Formula	Symmetry	System	Functional	Result
YCuS2	P212121	(001) surface, 12.4 Å film	DFT-r2SCAN	calculated VBM–CBM gap 1.39 eV
Ta2MnRu	P4/mmm	(110) surface, 4.3 Å film	DFT-PBEsol	average DOS within approximately ±0.2 eV of the Fermi level 0.935 states/eV per atom; maximum spin magnetic moment on a single atom 0.000 μB
rutile SnO2	P42/mnm	Te substituting for Sn, 1 in 8	DFT-r2SCAN	unit-cell parameter a 4.793 Å; cell length c 3.234 Å; ⟨d_NN⟩ (dopant site, 6-fold coordination) 2.143 Å; change in cell volume per atom 2.470 %
triclinic Au2 Se1 Si1 Sr1 Te3	#1	-	PET-OMat-S (machine-learned potential)	formation energy from the elements -0.54 eV per atom